{"compound": "RaMnP2O7", "space_group": "P-1, triclinic", "method": "r2SCAN+U", "electron density of states mass [m_e]": 0.50, "effective density of conduction states at 300 K [per cm³]": 8.8e+18, "distance to the next conduction band of its spin [eV]": 0.69, "hole density of states mass [m_e]": 19, "effective density of valence states at 300 K [per cm³]": 2.1e+21, "distance to the next valence band of its spin [eV]": 0.00}
{"compound": "NaGaTeS", "space_group": "I2_12_12_1, orthorhombic", "method": "r2SCAN+rVV10", "electron density of states mass [m_e]": 0.26, "effective density of conduction states at 300 K [per cm³]": 3.3e+18, "distance to the next conduction band [eV]": 0.66, "hole mass [m_e]": 0.62, "hole density of states mass [m_e]": 0.64, "effective density of valence states at 300 K [per cm³]": 1.3e+19}
{"compound": "KPdAlF6", "space_group": "P312", "method": "r2SCAN", "electron density of states mass [m_e]": 19, "effective density of conduction states at 300 K [per cm³]": 2.1e+21, "distance to the next conduction band of its spin [eV]": 0.03, "hole mass [m_e]": 42, "hole density of states mass [m_e]": 23, "effective density of valence states at 300 K [per cm³]": 2.8e+21}
{"compound": "Ba2BN2Cl", "space_group": "R-3m", "method": "r2SCAN", "electron density of states mass [m_e]": 0.45, "effective density of conduction states at 300 K [per cm³]": 7.6e+18, "distance to the next conduction band [eV]": 1.38, "hole mass [m_e]": 5.5, "hole density of states mass [m_e]": 13, "effective density of valence states at 300 K [per cm³]": 1.1e+21}
{"compound": "ZnP2S6", "space_group": "C2/c", "method": "r2SCAN", "electron density of states mass [m_e]": 1.5, "effective density of conduction states at 300 K [per cm³]": 4.8e+19, "distance to the next conduction band [eV]": 0.19, "hole mass [m_e]": 1.2, "hole density of states mass [m_e]": 2.4, "effective density of valence states at 300 K [per cm³]": 9.3e+19}
{"compound": "Fr4VS4", "space_group": "P4_2/nmc, tetragonal", "method": "r2SCAN+rVV10", "electron density of states mass [m_e]": 2.8, "effective density of conduction states at 300 K [per cm³]": 1.1e+20, "distance to the next conduction band of its spin [eV]": 0.00, "distance to the conduction bottom of the other spin [eV]": 0.75, "hole mass [m_e]": 3.9, "hole density of states mass [m_e]": 2.3}
{"compound": "K3BiCd2O6", "space_group": "C2/m, monoclinic", "method": "r2SCAN", "electron density of states mass [m_e]": 0.41, "effective density of conduction states at 300 K [per cm³]": 6.6e+18, "distance to the next conduction band [eV]": 3.16, "hole mass [m_e]": 3.7, "hole density of states mass [m_e]": 8.1, "effective density of valence states at 300 K [per cm³]": 5.7e+20}
{"compound": "Lu2MnS4 thiospinel", "method": "r2SCAN", "electron density of states mass [m_e]": 0.54, "effective density of conduction states at 300 K [per cm³]": 9.9e+18, "distance to the next conduction band of its spin [eV]": 0.20, "hole mass [m_e]": 1.1, "hole density of states mass [m_e]": 1.7, "effective density of valence states at 300 K [per cm³]": 5.7e+19}
{"compound": "Cs2Ga6Ge3Te14", "space_group": "P-3m1, trigonal", "method": "r2SCAN+rVV10", "electron density of states mass [m_e]": 0.34, "effective density of conduction states at 300 K [per cm³]": 5.1e+18, "distance to the next conduction band [eV]": 0.03, "hole mass [m_e]": 0.99, "hole density of states mass [m_e]": 1.5, "effective density of valence states at 300 K [per cm³]": 4.4e+19}
{"compound": "Cs3Ca2I2Br5", "space_group": "I4/mmm, tetragonal", "method": "r2SCAN+rVV10", "electron density of states mass [m_e]": 1.2, "effective density of conduction states at 300 K [per cm³]": 3.3e+19, "distance to the next conduction band [eV]": 0.05, "hole mass [m_e]": 4.1, "hole density of states mass [m_e]": 8.7, "effective density of valence states at 300 K [per cm³]": 6.5e+20}
{"compound": "Li4MnGeO6", "space_group": "C2, monoclinic", "method": "r2SCAN+U", "electron density of states mass [m_e]": 6.8, "effective density of conduction states at 300 K [per cm³]": 4.4e+20, "distance to the next conduction band of its spin [eV]": 0.06, "hole mass [m_e]": 3.5, "hole density of states mass [m_e]": 3.7, "effective density of valence states at 300 K [per cm³]": 1.8e+20}
{"compound": "C14H32I4P2Se2", "space_group": "P-1, triclinic", "method": "r2SCAN+rVV10", "electron density of states mass [m_e]": 14, "effective density of conduction states at 300 K [per cm³]": 1.2e+21, "distance to the next conduction band [eV]": 0.00, "hole mass [m_e]": 2.7, "hole density of states mass [m_e]": 5.6, "effective density of valence states at 300 K [per cm³]": 3.3e+20}
{"compound": "CdAlSbPo", "space_group": "R3m, rhombohedral", "method": "r2SCAN+rVV10", "electron density of states mass [m_e]": 0.052, "effective density of conduction states at 300 K [per cm³]": 2.9e+17, "distance to the next conduction band [eV]": 0.75, "hole mass [m_e]": 0.40, "hole density of states mass [m_e]": 1.0, "effective density of valence states at 300 K [per cm³]": 2.6e+19}
{"compound": "Sr2YbPaO6", "space_group": "R-3m, rhombohedral", "method": "r2SCAN", "electron density of states mass [m_e]": 14, "effective density of conduction states at 300 K [per cm³]": 1.3e+21, "distance to the next conduction band of its spin [eV]": 1.99, "distance to the conduction bottom of the other spin [eV]": 2.03, "hole mass [m_e]": 3.6, "hole density of states mass [m_e]": 6.0}
{"compound": "Mn3Cr2Ge3O12 garnet", "method": "r2SCAN+U", "electron density of states mass [m_e]": 0.23, "effective density of conduction states at 300 K [per cm³]": 2.7e+18, "distance to the next conduction band of its spin [eV]": 0.43, "distance to the conduction bottom of the other spin [eV]": 0.21, "hole mass [m_e]": 2.2, "hole density of states mass [m_e]": 2.8}
{"compound": "SrSmCuTe3", "space_group": "Cmcm, orthorhombic", "method": "r2SCAN+rVV10", "electron density of states mass [m_e]": 0.66, "effective density of conduction states at 300 K [per cm³]": 1.4e+19, "distance to the next conduction band [eV]": 0.26, "hole mass [m_e]": 0.56, "hole density of states mass [m_e]": 0.77, "effective density of valence states at 300 K [per cm³]": 1.7e+19}
{"compound": "RbHgCl3", "space_group": "C2/m, monoclinic", "method": "r2SCAN+rVV10", "electron density of states mass [m_e]": 0.57, "effective density of conduction states at 300 K [per cm³]": 1.1e+19, "distance to the next conduction band [eV]": 0.83, "hole mass [m_e]": 2.8, "hole density of states mass [m_e]": 3.1, "effective density of valence states at 300 K [per cm³]": 1.3e+20}
{"compound": "C28H30N4O2S2", "space_group": "P-1, triclinic", "method": "r2SCAN+rVV10", "electron density of states mass [m_e]": 3.3, "effective density of conduction states at 300 K [per cm³]": 1.5e+20, "distance to the next conduction band [eV]": 1.59, "hole mass [m_e]": 3.2, "hole density of states mass [m_e]": 5.5, "effective density of valence states at 300 K [per cm³]": 3.2e+20}
{"compound": "Ra2FeNpO6", "space_group": "I4/mmm, tetragonal", "method": "r2SCAN+U", "electron density of states mass [m_e]": 6.2, "effective density of conduction states at 300 K [per cm³]": 3.8e+20, "distance to the next conduction band of its spin [eV]": 0.00, "distance to the conduction bottom of the other spin [eV]": 0.14, "hole mass [m_e]": 2.7, "hole density of states mass [m_e]": 4.2}
{"compound": "KBa3TaO6", "space_group": "R-3c, rhombohedral", "method": "r2SCAN", "electron density of states mass [m_e]": 2.8, "effective density of conduction states at 300 K [per cm³]": 1.2e+20, "distance to the next conduction band [eV]": 0.24, "hole mass [m_e]": 7.6, "hole density of states mass [m_e]": 19, "effective density of valence states at 300 K [per cm³]": 2.1e+21}
{"compound": "RaTcO3", "space_group": "P6_3/mmc, hexagonal", "method": "r2SCAN", "electron density of states mass [m_e]": 3.3, "effective density of conduction states at 300 K [per cm³]": 1.5e+20, "distance to the next conduction band of its spin [eV]": 0.15, "hole mass [m_e]": 4.3, "hole density of states mass [m_e]": 18, "effective density of valence states at 300 K [per cm³]": 1.9e+21}
{"compound": "C6H4Br2O", "space_group": "P2_1/c, monoclinic", "method": "r2SCAN+rVV10", "electron density of states mass [m_e]": 3.5, "effective density of conduction states at 300 K [per cm³]": 1.7e+20, "distance to the next conduction band [eV]": 0.00, "hole mass [m_e]": 4.9, "hole density of states mass [m_e]": 6.2, "effective density of valence states at 300 K [per cm³]": 3.9e+20}
{"compound": "MnAl2Sb2(PO4)6", "space_group": "P2_1/c, monoclinic", "method": "r2SCAN+U", "electron density of states mass [m_e]": 0.70, "effective density of conduction states at 300 K [per cm³]": 1.5e+19, "distance to the next conduction band of its spin [eV]": 0.10, "distance to the conduction bottom of the other spin [eV]": 0.01, "hole mass [m_e]": 2.9, "hole density of states mass [m_e]": 2.1}
{"compound": "LaCuTeSe", "space_group": "P2_1/c, monoclinic", "method": "r2SCAN+rVV10", "electron density of states mass [m_e]": 0.51, "effective density of conduction states at 300 K [per cm³]": 9.1e+18, "distance to the next conduction band [eV]": 0.83, "hole mass [m_e]": 0.47, "hole density of states mass [m_e]": 0.55, "effective density of valence states at 300 K [per cm³]": 1e+19}